DFT results

## RaOs2O6 (radium osmium oxide) in P-1
HSE06 results
largest atomic magnetic moment: 1.20 μB
volume magnetization μ_0M: 0.00 T

## NiS2 (nickel sulfide) in Pnnm
HSE06+D3 results
magnetic moment per atom: 0.00 Bohr magnetons per atom